Calculated properties

Task: estimate the r²SCAN result for diffusion of the Se_As-Vac_As complex in gallium monoarsenide (path: the lowest for long-range travel, charge +2) (remark: the pair may not be bound; a rival form or path lies close; this method missed its lab check).
Answer: ΔP_min, lowest principal value of the transition-state elastic dipole tensor less the orientational average of the ground-state one (P > 0 for expansion) -3.2 eV, intermediate principal component of the activation elastic dipole, saddle point minus orientation-averaged ground state (positive if it expands the crystal) 0.4 eV and largest eigenvalue of ΔP_ij = P_ij(saddle) − ⟨P_ij(ground state)⟩ averaged over orientations (positive for lattice expansion) 15.6 eV